DFT results

pyridine adsorbed on bare monoclinic ZrO2(-111), coverage 0.75 per nm², intact by RPBE-D3//r2SCAN+rVV10 => adsorption energy (negative if bound) -1.23 eV
PF3 on I-precovered Ru(0001) (2.5 I/nm²), surface cell area 1.59 nm² by r2SCAN+rVV10//rev-vdW-DF2 (remark: the same calculation in rev-vdW-DF2 missed its lab check on clean surfaces; the layer rearranges into a lower form than its reference; the search may have missed a lower arrangement of the layer) => adsorption energy (negative if bound) -2.30 eV
Si3H8 on the Si-terminated (021) facet of TiSi2 in the C49 structure (axis convention a < c < b) by r2SCAN+rVV10//rev-vdW-DF2 (remark: the same calculation in rev-vdW-DF2 missed its lab check; an adsorbate has partly split) => adsorption energy (negative if bound) -1.10 eV, formation energy (against SiH4(g) and H2(g)) -0.91 eV
SiBr3I(ads) on Si-terminated WSi2(112), tetragonal phase by optB88-vdW//rev-vdW-DF2 (remark: the same calculation in rev-vdW-DF2 missed its lab check; an adsorbate has partly split) => adsorption energy (negative if bound) -1.21 eV, formation energy (against HBr(g), SiH4(g), HI(g) and H2(g)) -4.20 eV
OH on a fluorinated rutile TiO2(110) slab with 5.2 terminal and 5.2 bridging F per square nanometre, molecular adsorbate, areal density 0.87 nm⁻² by RPBE-D3//r2SCAN+rVV10 (remark: not checked against measurements; a self-trapped state could be lower; the gap nearly closes, so it's sensitive to the cell and method; depends on the slab's thickness; the surface is metastable, as it has a lower form; a bond of the surface opens) => adsorption energy (negative if bound) -1.66 eV
benzotriazole adsorbed on TiN(111), with a full layer of NH in the places of the next N, molecular adsorbate, areal density 1.08 nm⁻² by vdW-DF2 (remark: not checked against measurements; an idealized termination) => adsorption energy (negative if bound) -0.60 eV
WF6 adsorbed on a free monolayer of h-BN, coverage 0.74 per nm², intact by RPBE-D3//r2SCAN+rVV10 (remark: not checked against measurements) => adsorption energy (negative if bound) -0.25 eV
AlCl3 on O-precovered W(110) (half monolayer, threefold hollows, 2×1 periodicity), molecular adsorbate, areal density 0.88 nm⁻² by r2SCAN+rVV10 (remark: not checked against measurements; counts from the monomer, though the vapour can be largely dimers; at best metastable, as a reacted form is lower in r2SCAN+rVV10) => adsorption energy (negative if bound) -1.95 eV
O2 adsorbed on Rh(111) precovered with 9.9 O per nm², 1.01 nm² cell by optB88-vdW//rev-vdW-DF2 (remark: the same calculation in rev-vdW-DF2 missed its lab check on clean surfaces; the layer rearranges into a higher form than its reference, and a lower one may exist; the search may have missed a lower arrangement of the layer) => adsorption energy (negative if bound) -0.43 eV
PF3 adsorbate on the Al/Ni-terminated NiAl(110) facet by RPBE//rev-vdW-DF2 (remark: the same calculation in rev-vdW-DF2 missed its lab check) => adsorption energy (negative if bound) -0.50 eV, formation energy (against HF(g), PH3(g) and H2(g)) -1.51 eV
Al(CH2CHCH2)(N(CH3)2)2 adsorbed on Al/Co-terminated CoAl(110) by RPBE//rev-vdW-DF2 (remark: the same calculation in rev-vdW-DF2 missed its lab check; the program warned about an electronic state) => adsorption energy (negative if bound) -1.16 eV, formation energy (against Al(s), CH4(g), NH3(g) and H2(g)) 6.79 eV
TaCl5/a-SiO2 with 4.1 surface Si-CH3 groups per nm², molecular adsorbate, areal density 0.69 nm⁻² by HSE06-D3//r2SCAN+rVV10 (remark: not checked against measurements; one small patch, and a learned potential made the glass) => adsorption energy (negative if bound) -0.67 eV